InScAlN₃ (space group P3m1), Zn on the Al site (Zn_{Al}), on 1 of 4 sublattice sites | DFT (r2SCAN) | lattice constant a: 3.151 Å | lattice constant c: 7.642 Å | mean distance from the doped site to its 6 nearest neighbours: 2.213 Å | change in volume per atom: 1.365 %
NaAuTe (space group P6₃/mmc), (112̄0) face, slab thickness = 7.1 Å | DFT (PBE) | electron affinity: 3.60 eV
NaLaZnCd₃P₄ (space group Pm) | DFT (LDA) (remark: doubtful: it includes the strain energy of another functional's geometry) | energy of mixing from NaLaCd4P4 and NaLaZn4P4 in the P2/m structure: 16.95 meV/atom
FeSi-type PtGa, (1 1 0) face, slab thickness = 10.4 Å | DFT (PBE) | density of states within about 0.2 eV of the Fermi level: 0.367 states/eV per atom
Ga2Al2As3Sb (space group R3m) | hybrid DFT (HSE06) | calculated band gap: 0.42 eV
lautite (CuAsS) (space group Pnma), (100) surface, 11.4 Å film | DFT (PBE) | ionization potential: 4.39 eV
InGaAlP₃ (space group P3m1) | DFT (PBEsol) | formation energy: -0.37 eV/atom
ordered AlP₀.₄As₀.₆ (space group R3m), (112̄0) face, slab thickness = 7.9 Å | hybrid DFT (HSE06) | calculated band gap: 1.94 eV
Nb₄CN₂ (space group I4̄m2), (1 0 0) face, slab thickness = 8.8 Å | DFT (PBEsol) | calculated band gap: 0.00 eV
Ni, slab cut parallel to the (111) plane, film thickness ~14 Å | DFT (PBEsol) | density of states within about 0.2 eV of the Fermi level: 1.647 states/eV per atom | spin polarisation near the Fermi level: -79.05 % | largest spin moment on one atom: 0.679 μB
GaAl₃PAs₃ (space group R3m), (112̄0) face, slab thickness = 4.0 Å | DFT (PBE) | calculated band gap: 1.91 eV
ordered Mg₀.₅Zn₀.₅O (space group R3m), (112̄0) face, slab thickness = 9.8 Å | DFT (PBE) | ionization potential: 5.55 eV
AgCuIn₄ (space group I422) | MACE-MPA-0 (machine-learned potential) | formation energy: 0.00 eV/atom
HfRuP (space group P31m) | DFT (r2SCAN) | density of states within about 0.4 eV of the Fermi level: 0.463 states/eV per atom
alpha-SnO (space group P4/nmm), two-dimensional (2D) nanosheet, 1L | DFT (LDA) | electron affinity: 2.72 eV [observed: SnO (P4/nmm): electron affinity 3.8 eV (printed film about 4 nm thick, UPS)]
Li₂TaNbO₆ (space group R3̄) | DFT (r2SCAN) | lattice constant a: 5.165 Å | lattice constant c: 13.74 Å | density: 6.021 g/cm³ | mean distance to the nearest neighbour: 1.983 Å | shortest distance between two atoms: 1.983 Å
Ta2W2GeSi7 (space group Cm), neutral N interstitial, 36-atom cell, from the pure elements | DFT (r2SCAN) | formation energy: 1.99 eV
Mn₂V₂O₇ (space group C2/m) | DFT (r2SCAN) | elastic Debye temperature: 465.1 K
TaNbP2 (space group Imm2), (010) surface, 6.7 Å film | DFT (r2SCAN) | mean distance to the nearest neighbour: 2.445 Å | distance between the film's outermost nuclei: 5.260 Å | shortest distance between two atoms: 2.375 Å
Cr2MoB12 (space group Immm) | SevenNet-0 (machine-learned potential) | formation energy: -0.29 eV/atom
RuAs₄ (space group P2₁/c), (0 1 0) face, slab thickness = 10.2 Å | hybrid DFT (HSE06) (remark: doubtful: the step to a band edge, which was taken from another method's bands, may not hold here) | electron affinity: 4.48 eV
Co (space group Fm-3m), (111) surface, 12.0 Å film | DFT (LDA) | work function: 5.40 eV [observed: Co (fcc, Fm-3m): work function 5 eV]
PdNiSi₂ (space group Pmm2), C on the Si site (C_{Si}) (next to 2 Ni, 4 Pd and 4 Si), 6.25% C substitution | SCAN | density of states within about 0.4 eV of the Fermi level: 0.278 states/eV per atom
FeB-type HfSi (space group Pnma), (100) surface, 6.8 Å film | rev-vdW-DF2 (remark: doubtful: it includes the strain energy of another functional's geometry) | surface energy: 2.70 J/m2
δ-GaSe (space group P6₃mc), two-dimensional (2D) nanosheet, 3 monolayers | PBE+D4 | electron affinity: 4.17 eV [observed: GaSe (phase not stated): electron affinity 3.35 eV]
In₃YN₄ (space group P2₁/m) | HSEsol | calculated band gap: 1.48 eV
LiBr (space group I4/mmm), neutral Li-on-Br antisite, under +2% of biaxial strain in the (001) plane, 32-atom cell, Br-rich | DFT (PBE) | formation energy: 7.84 eV
PtNi₂ (space group P2/m) | vdW-DF-cx | calculated band gap: 0.00 eV
Ti₂N₂O (space group Cmc2₁), (0 1 0) face, slab thickness = 6.1 Å | PW91 (remark: doubtful: it includes the strain energy of another functional's geometry) | surface energy: 1.41 J/m2
MgZnSe2 (space group R-3m), P substituting for Se, 1 in 26 | PET-OMat-S+D3(BJ) (machine-learned potential) | substitution energy: 1.74 eV
B1 ZrN, neutral vacant N site (Va_{N}), 32-site supercell | AM05 | density of states within about 0.4 eV of the Fermi level: 0.353 states/eV per atom
GeSc₄Te₇ (space group P3̄m1) | DFT (PBEsol) | calculated widest gap near the Fermi level: 0.500 eV | calculated gap between filled and empty levels: 0.500 eV